Calculated properties

compound; symmetry; case; method; lowest zone-center optical phonon frequency (negative if imaginary) [1/cm]
In2P2S2Te5Se; No. 1; uniaxial [010] strain of +1%, laterally clamped; GGA-PBEsol; 26.49
B8 barium oxide; -; (10-10) plane strained biaxially by +2%, remaining dimensions unchanged; GGA-PBEsol; 73.72
TaHf2C2; No. 166; -; GGA-PBEsol; 90.53
Ti3Si; Pm-3n; -; LDA; 177.6